- SrHfP2O8 (C2/m): MACE-MPA-0 (machine-learned potential) formation energy -3.05 eV per atom